DFT results

aqueous cleavage of the Si-Si bond of SiF3-SiH2CH3 (a cluster model of carbon-doped silicon) by water, 3 further explicit waters, in pure water, associative path
functional: ωB97M-V/SMD//B3LYP-D4
remark: this method missed its lab check; the change with temperature is unreliable; a lower path may exist
Gibbs free energy barrier at 80 °C (largest rise from the reactants or any preceding minimum): 137.8 kJ mol⁻¹
lg(k/s⁻¹) per bond from Eyring theory in pure H2O at 80 °C: -7.5
Gibbs free energy barrier at 160 °C (largest rise from the reactants or any preceding minimum): 151.5 kJ mol⁻¹
lg(k/s⁻¹) per bond from Eyring theory in pure H2O at 160 °C: -5.3